First-principles data

r²SCAN run on pyrochlore bismuth zirconate finished: B0 = 166 GPa
r²SCAN+rVV10 run on AgAlTe4Zn2 in I-42m, No. 121 finished: theoretical density = 5.51 g/cm3, energy relative to competing phases = 5 meV/atom, cohesive energy per atom = 2.98 eV atom⁻¹
RPBE run on HfN4Sc4(0001) surface in R-3m, No. 166 finished: hydrogen adsorption energy calculated with the RPBE functional = -1.24 eV
r²SCAN+rVV10 run on OSb2Sr4 in I4mm, No. 107 finished: mean atomic volume = 30.2 Å³/atom
HSE06 run on Ga27As25N2 in P1 finished: calculated band-gap energy = 0.85 eV
r²SCAN run on barium zinc oxide(130) surface in Cmcm, No. 63 finished: ionization potential (IP) = 3.52 eV
r²SCAN+rVV10 run on GeLaSe3(100) surface in P2_1/c, No. 14 finished: γ_surf = 0.51 J/m2
r²SCAN+rVV10 run on CN2Y6 in C2/m, No. 12 finished: E_f = -1.01 eV atom⁻¹